Computed values

Within r²SCAN+rVV10, Sb$_2$TeY$_4$ (I$\bar{4}$2d) is found to have a field gradient Vzz (Y) of -1.73 ×10²¹ V/m², a field gradient's asymmetry (Y) of 0.05, a field gradient Vzz (Sb) of 7.62 ×10²¹ V/m², a field gradient's asymmetry (Sb) of 0.26, a quadrupole coupling size (Sb) of 100 MHz and a highest NQR line (Sb) of 29.6 MHz.
Within DFT (r2SCAN), LiAgS (Fddd) is found to have a field gradient Vzz (S) of -6.34 ×10²¹ V/m², a field gradient's asymmetry (S) of 0.36, a quadrupole coupling size (S) of 10.6 MHz and a highest NQR line (S) of 5.43 MHz.
chalcopyrite In$_{0.5}$Ga$_{0.5}$P (I$\bar{4}$2d) was studied in DFT (r2SCAN), where its field gradient Vzz (In) equals 1.97 ×10²¹ V/m², its field gradient's asymmetry (In) equals 0.00, its quadrupole coupling size (In) equals 36.7 MHz, its highest NQR line (In) equals 6.12 MHz, its field gradient Vzz (Ga) equals -0.65 ×10²¹ V/m² and its field gradient's asymmetry (Ga) equals 0.00.
Sr2Pt4Zn3Sn (P-4m2) was studied in DFT (r2SCAN), where its field gradient Vzz (Sr) equals 1.57 ×10²¹ V/m², its field gradient's asymmetry (Sr) equals 0.73, its quadrupole coupling size (Sr) equals 11.6 MHz, its highest NQR line (Sr) equals 1.85 MHz, its field gradient Vzz (Sn) equals -5.37 ×10²¹ V/m² and its field gradient's asymmetry (Sn) equals 0.00.